Q: What does DFT (r2SCAN) give for the (110) surface plane of Cu₂InBSe₄ (No. 82)?
A: The surface formation energy is 0.35 J m⁻².

Q: What does DFT (r2SCAN) give for IrCu47Sn16 (Cm)?
A: The ΔHf is 0.03 eV atom⁻¹.

Q: What does DFT (r2SCAN) give for Ru2Ir (Cmcm)?
A: The magnetization M is 0.00 Bohr magnetons per atom.

Task: estimate the DFT (r2SCAN) result for a neutral vacant O site in Sr₂GaRuO₆ (No. 12) (in the oxygen-rich limit).
Answer: formation enthalpy 3.61 eV

Q: What does r2SCAN+U give for the (110) surface of Y3VO6 (Cmc21) (on: cation) (remark: with the H2O split)?
A: The cation-site H₂O adsorption energy is -1.61 eV and the relative energy of adsorption ΔEad(H₂O) − ΔEad(NH₃) at a surface metal or metalloid ion is -0.61 eV.

Task: estimate the DFT (r2SCAN) result for Ti₂MoIr (No. 225).
Answer: modulus of rigidity (G) 92 GPa and modulus of elasticity 242 GPa

Task: estimate the r2SCAN+DMFT at 600 K, paramagnetic result for V₆O₁₃ (No. 12) (double counting: following, kelvin: 600).
Answer: DMFT bandgap Eg in the PM phase 0.0 eV, maximum single-axis long-lived local moment of the paramagnetic phase from DMFT 0.94 μ_B and maximum instantaneous local moment along a single axis (DMFT) 1.62 μ_B
Measurements on V6O13 (phase not stated) find a band gap of 0.12 eV (100 K, insulating phase, approximate, angle-integrated photoemission gap, soft X-ray photoemission).

Task: estimate the r2SCAN+D4 result for Ce₂PI₂ (No. 164) (remark: the magnetic order is undecided).
Answer: magnetization M 0.45 Bohr magnetons per atom

Q: What does DFT (r2SCAN) give for Y₁₁Mg₉Co₄ (No. 65)?
A: The formation energy E_f of the most favorable swap defect between two different elements is 0.13 eV.

Task: estimate the DFT (r2SCAN) result for Ti₄O (No. 148).
Answer: magnetization M 0.00 Bohr magnetons per atom

Task: estimate the DFT (r2SCAN) result for NbSiSb (P4/nmm).
Answer: bulk elastic modulus 142 GPa

Task: estimate the DFT (r2SCAN) result for the (103) surface plane of Mn₃FeCo₄ (No. 123).
Answer: WF 4.32 eV

Task: estimate the DFT (PBEsol) result for the (131) surface plane of Al₅Ge (No. 65).
Answer: WF 4.18 eV

Q: What does r2SCAN+rVV10, against HSE06's band edges give for interstitial Zn in MgCd2Te3 (Cc)?
A: The donor transition level below the conduction band minimum is 0.82 eV and the depth ΔE of the deepest defect level from the closer of Ec and Ev is 0.82 eV.

Task: estimate the hybrid DFT (HSE06) result for Zn₇ReO₈(O₂)₄ (No. 1).
Answer: theoretical smallest direct band-gap energy Eg,dir 2.06 eV

Task: estimate the r2SCAN+rVV10 result for Sr₃Al₂O₆ (No. 166).
Answer: modulus of rigidity (G) 53 GPa and modulus of elasticity 136 GPa

Q: What does hybrid DFT (HSE06) give for CdZn4Se4S (Imm2)?
A: The theoretical smallest direct band-gap energy Eg,dir is 2.35 eV and the theoretical Eg^SOC is 2.23 eV.

Task: estimate the DFT (r2SCAN) result for a neutral vacant Ga site in Sr₃Ga₃N₅ (No. 2) (in the gallium-rich limit).
Answer: formation enthalpy 4.13 eV

Q: What does DFT (r2SCAN) give for Nb₂W₃Mo₄ (No. 139)?
A: The modulus of rigidity (G) is 115 GPa and the modulus of elasticity is 302 GPa.

Q: What does DFT (r2SCAN) give for the (111) surface plane of Zr₂Zn₂Al (No. 65)?
A: The WF is 4.02 eV.

Q: What does DFT (r2SCAN) give for Hf20V20C29O (C2/m) (no spin)?
A: The theoretical band-gap energy is 0.00 eV.

Task: estimate the r2SCAN+rVV10 result for PtIrTe₃ (No. 166).
Answer: density 10.78 g/cm3, energy above the convex hull of competing phases 50 meV/atom, cohesion energy 4.57 eV atom⁻¹ and density of states at the Fermi level 0.53 per eV per atom

Q: What does LDA against the same mixture relaxed again give for La₅Sb₃ (No. 193) (compare: mixture)?
A: The E(compound) − E(competing-phase mixture) in DFT-LDA is 9 meV/atom.

Q: What does DFT-LDA give for W3Si4 (I4/mmm)?
A: The cell volume per atom is 13.4 Å^3/atom.

Q: What does DFT (r2SCAN) give for Zn₂GaPN₄ (No. 82)?
A: The ΔHf is -0.59 eV atom⁻¹.

Q: What does DFT (r2SCAN) give for InGa₃N₄ (No. 215)?
A: The density is 6.39 g/cm3, the energy above the convex hull of competing phases is 55 meV/atom and the cohesion energy is 4.22 eV atom⁻¹.

Task: estimate the r2SCAN+rVV10 result for VMo₇S₁₆ (No. 187).
Answer: ΔHf -0.99 eV atom⁻¹

Q: What does DFT (r2SCAN) give for the (001) surface plane of HfTiSb (No. 139)?
A: The WF is 3.24 eV.

Q: What does DFT (r2SCAN) give for LaBiMg4O8 (P2221) (no spin)?
A: The cell volume per atom is 12.9 Å^3/atom.

Q: What does DFT (r2SCAN) give for the (112̄2) surface plane of ScPtP (No. 187)?
A: The surface formation energy is 1.25 J m⁻².

Task: estimate the r2SCAN+rVV10 result for Sr4TmO(BO3)3 (Cm) (remark: 4f moments left out).
Answer: magnetization M 0.00 Bohr magnetons per atom

Task: estimate the hybrid DFT (HSE06) result for SrGe2 (Pnma).
Answer: theoretical band-gap energy 0.80 eV